Crystal & Case & Theory & Remark & Lower limit of log10 of the uptake rate on Mo(110) over that on fluorinated Si3N4 (250 °C) & Lower limit of log10 of the uptake rate on Mo(110) over that on fluorinated Si3N4 (400 °C) & Lower limit of log10 of the uptake rate on Mo(110) over that on fluorinated Si3N4 (550 °C) & Upper limit of log10 of the uptake rate on Mo(110) over that on fluorinated Si3N4 (250 °C) & Upper limit of log10 of the uptake rate on Mo(110) over that on fluorinated Si3N4 (400 °C) & Upper limit of log10 of the uptake rate on Mo(110) over that on fluorinated Si3N4 (550 °C) \\
\hline
bare Mo(110) versus amorphous Si3N4 with 4.3 F and 4.3 NH per nm² & initial uptake of MoCl5 after the inhibitor aniline (100 Pa; a layer with a one-molecule gap in each cell wherever it stays), precursor partial pressure 10 Pa & transition-state theory on optB88-vdW//r2SCAN+rVV10 (no better than guessing on published processes) & r2SCAN+rVV10 missed its lab check on sticking probabilities; first steps on ideal surfaces, not a film's selectivity; one patch of a glass that a learned potential made; the limits are for a further step that takes 1 s or no time; the slab has a lower form; this approach missed its lab check on selectivity; uptake on Mo(110) may be too high & 0.2 & 0.8 & 1.4 & 3.1 & 3.4 & 3.5 \\